pristine monoclinic HfO$_2$($\bar{1}$11), surface Hf atom (bonded to 6 O, and to F of the adsorbate; 1.6 Å below the adsorbate-free surface's top heavy atom; one of 3 alike) beside the adsorbed product of the step WF5* → WF4* + F* (earlier: WF6 dissociates at its bond to F), coverage 0.76 per nm² / r2SCAN on r2SCAN+rVV10 geometries (remark: the product may have lower forms) / Bader charge of Hf (ground state): 2.67 e / Bader charge of Hf (with the core hole, counting its charge): 2.82 e